r2SCAN+rVV10 gives NaReO4 [P21/c] a bulk modulus K of 19 GPa.
r2SCAN+rVV10 gives chalcopyrite CdSnP2 [I-42d] a bulk modulus K of 68 GPa.
r2SCAN gives CdIn$_{4}$Sb$_{4}$S [Imm2] a bulk modulus K of 44 GPa.
r2SCAN+rVV10 predicts that MgCd3S4 [P-43m] has a bulk modulus K of 62 GPa.